Calculated properties

vacancy-ordered double perovskite Cs₂TeBr₆, +1.5% uniaxial deformation along [001]
functional: DFT (PBEsol)
average electron effective mass: 0.40 mₑ

V₃Fe₄Ga in Pmmm
functional: DFT (PBEsol)
total magnetic moment per atom: 0.16 μB per atom

C12H12S4 in P21/c, at 4 GPa
functional: MACE-MPA-0+D3(BJ) (machine-learned potential)
remark: without LO-TO splitting
maximum zone-center phonon frequency (no LO-TO splitting): 3042 1/cm

NiCo₆Ge in P6̄m2, biaxial ε∥ = +0.75%, (0001) plane
functional: vdW-DF2
V/N: 12.1 Å^3/atom

NbW₂Se₂Te₄ in P3m1
functional: DFT (PBEsol)
calculated Eg: 0.00 eV

SiTe in Cmc2₁, +0.75% uniaxial deformation along [001]
functional: r²SCAN+rVV10
average electron effective mass: 0.23 mₑ

C₇H₆Bi₂ in P2₁
functional: rVV10
average electron effective mass: 2.12 mₑ

Mn2RuAuSb2 in P-4m2, +2% uniaxial strain along [110]
functional: DFT-LDA
V/N: 19.0 Å^3/atom